We ran DSH on the neutral Cs_i defect in trigonal CsYCdBr6 (P312) (27-atom supercell) and found that its calculated widest gap in the density of states around E_F is 3.732 eV, its calculated gap between the highest occupied and lowest unoccupied levels is 2.405 eV, its total spin magnetic moment of the cell is 1 μB and its largest atomic spin magnetic moment is 0.377 μB. When A15 triniobium germanide is calculated with r2SCAN+rVV10, the D(E) averaged from about 0.4 eV below to about 0.4 eV above E_F is 1.040 states/eV per atom. We ran SG4 on La4RuCu2Au (Pmm2) and found that its D(E) averaged from about 0.4 eV below to about 0.4 eV above E_F is 0.821 states/eV per atom. We ran r2SCAN+SOC on the neutral H_i defect in tetragonal Nb5Ge2Sb (I4/mcm) (32-atom supercell) and found that its D(E) averaged from about 0.4 eV below to about 0.4 eV above E_F is 0.534 states/eV per atom. We ran MACE-MPA-0 (machine-learned potential) on monoclinic ordered Ga0.4Al0.6P0.2Sb0.3As0.5 (C2) and found that its arithmetic mean of the Voigt and Reuss shear moduli is 32.32 GPa, its VRH Young's modulus is 83.55 GPa, its highest Gamma-point phonon wavenumber of the calculated cell is 375.3 1/cm, its mixing enthalpy with respect to Imm2 Ga2Al3PAs4 and Imm2 Ga2Al3PSb4 is 16.04 meV/atom, its Poisson's ratio (Hill) is 0.292 and its hardness (Vickers, empirical estimate) is 4.881 GPa. When the monoclinic NbCuTe2(001) surface (P21/m) (20.6 Å thick film) is calculated with r2SCAN+SOC, the vacuum work function is 4.20 eV. When orthorhombic ScTiNi4Ga2 (Amm2) is calculated with SevenNet-0 (machine-learned potential), the V/N is 14.0 Å^3/atom. When RuPd3SiGe3 (Pm) is calculated with HSE, the calculated VBM–CBM gap is 0.00 eV. We ran GGA-PBEsol on the Sb_Sn defect (next to 3 Ni and 3 Pd) in trigonal PdAuNiSn2 (P3m1) (substituted fraction x = 1/12) and found that its D(E) averaged from about 0.4 eV below to about 0.4 eV above E_F is 0.388 states/eV per atom. When the neutral Au_Cs defect in orthorhombic Cs2AuBi (Cmcm) (32-site supercell, all Δμ = 0 relative to the elemental phases) is calculated with BEEF-vdW (remark: doubtful: it includes the strain energy of another functional's geometry), the defect formation enthalpy ΔH_f is 0.78 eV. When the sphalerite zinc telluride(110) surface (4.3 Å thick film) is calculated with LAK, the electron affinity (EA) is 2.80 eV. In the lab, ZnTe (cubic, F-43m) shows an electron affinity of 3.53 eV (298 K). When the Se_S defect (site 2 of 2) in triclinic Y6SbP2S3 (P-1) (substituted fraction x = 1/9) is calculated with GGA-PBEsol, the D(E) averaged from about 0.4 eV below to about 0.4 eV above E_F is 0.314 states/eV per atom. When rhombohedral La4AgZn2Al (R-3m) is calculated with PET-MAD-S 1.6 (machine-learned potential), the elastic modulus C44 is 12.22 GPa, the Poisson's ratio (Hill) is 0.368, the polycrystalline longitudinal elastic wave velocity v_l is 3.247 km s⁻¹, the isotropic aggregate V_S is 1.485 km s⁻¹ and the Debye temperature from elastic wave velocities is 166.0 K. We ran r2SCAN+SOC on a neutral In vacancy (site 3 of 6) in In6P2As3Sb (P1) (24-atom cell, from the pure elements) (remark: doubtful: it includes the strain energy of another functional's geometry) and found that its defect formation enthalpy ΔH_f is 2.68 eV. We ran r2SCAN+rVV10 on SrS2 (C2/c) and found that its formation energy is -1.72 eV/atom. We ran HSE06+D3 on a two-dimensional crystal of monoclinic Ti2SnPtSe8 (C2/m) (2-layer stack) and found that its calculated VBM–CBM gap is 0.68 eV.